Calculated properties

formula  space group  method  unscreened free-carrier plasma energy ħω_p [eV]  lowest of the three principal unscreened plasma energies [eV]  lowest plasmon energy [eV]  Q_LSP (−ε′/ε″) at 633 nm  solar absorptance of an opaque sample [%]  visible transmittance T_vis at a film thickness of 10 nm [%]
LaRhPdGe2  P4/nmm  r²SCAN  4.44  2.90  12.77  0.52  40  46